Calculated properties

crystal; symmetry; theory; result
Bi2 Ge2 In1 Pt7; No. 139; r²SCAN; "magnitude of e²qQ/h at the Ge site 42.9 MHz; position of the highest-frequency peak in the germanium NQR spectrum 7.15 MHz; zz component of the Bi electric-field-gradient tensor in its principal axis system -10.1 ×10²¹ V/m²; Bi quadrupolar asymmetry parameter η_Q 0.00; magnitude of e²qQ/h at the Bi site 103 MHz; position of the highest-frequency peak in the bismuth NQR spectrum 17.2 MHz"
Y6C2Se2S; C2/m; r²SCAN; "magnitude of e²qQ/h at the S site 1.15 MHz; position of the highest-frequency peak in the sulfur NQR spectrum 0.662 MHz"
Al1 Tc4 Ti1; No. 65; r²SCAN; "magnitude of e²qQ/h at the Al site 1.96 MHz; position of the highest-frequency peak in the aluminum NQR spectrum 0.585 MHz"
Br2 Co1 H2; No. 12; r²SCAN+U+rVV10; "magnitude of e²qQ/h at the H site 0.225 MHz; position of the highest-frequency peak in the hydrogen NQR spectrum 0.169 MHz; zz component of the Br electric-field-gradient tensor in its principal axis system -3.70 ×10²¹ V/m²; Br quadrupolar asymmetry parameter η_Q 0.02; magnitude of e²qQ/h at the Br site 27.6 MHz; position of the highest-frequency peak in the bromine NQR spectrum 13.8 MHz"